r²SCAN run on wurtzite ZnO, lithium interstitial, charge +1, atom: Zn with 4 O at 1.90 to 2.05 Å and 1 Li at 2.40 Å, 2.4 Å from the defect finished: Bader charge of Zn (ground state) = 1.25 e, change in the Bader charge of Zn (from the perfect crystal) = -0.02 e
r²SCAN on r²SCAN+rVV10 geometries run on pristine surface of amorphous InGaZnO₄, surface Zn atom (bonded to 3 O, and to Cl of the adsorbate; 1.7 Å below the adsorbate-free surface's top heavy atom) beside intact adsorbed ZrCl4, coverage 0.86 per nm² (remark: one small patch, and a learned potential made the glass) finished: Bader charge of Zn (ground state) = 1.25 e, Bader charge of Zn (with the core hole, counting its charge) = 1.83 e